C2 Ta1 W1 in R-3m, No. 166, (10-10) plane strained biaxially by -1.5%
functional: DFT-PBE
average volume per atom: 10.7 A^3/atom

NbMo2ReS8, sheet, +2% biaxial strain in its plane
functional: DFT-PBE
remark: doubtful
CBM effective mass: 1.03 m_0

vacancy-ordered double perovskite Rb2SeBr6 in Fm-3m, No. 225
functional: DFT-PBE
bulk elastic modulus: 9 GPa

B2 IrAl in Pm-3m, at 6 GPa
functional: PET-OMat-S (machine-learned potential)
average volume per atom: 13.4 A^3/atom